Simulation summary

With DFT (LDA), we obtain for rhombohedral FeNbO3 (R-3c, #167) a calculated electronic band gap of 0.00 eV. With hybrid DFT (HSE06), we obtain for tetragonal IrTi (uniaxial [001] strain of -1.6%) a calculated electronic band gap of 0.00 eV. Experiment gives unstrained IrTi (phase not stated) a band gap of 0 eV (a metal, no gap). With hybrid DFT (HSE06), we obtain for TiAgB (P-3m1) a calculated electronic band gap of 0.00 eV. Calculations on orthorhombic HgNa2S2SnTe2 (Fmm2, #42) with hybrid DFT (HSE06) yield a calculated electronic band gap of 0.71 eV.